DFT results

| Formula | Space group | System | Method | Calculated minimum vertical band gap [eV] |
|---|---|---|---|---|
| AlB2P2As | I-4m2 | (100) biaxial strain, ε∥ = +3%, ε⊥ = 0 | r2SCAN meta-GGA | 0.903 |
| SnZnAg2S4 | I-4 | at 4 GPa | LC-ωPBE | 6.824 |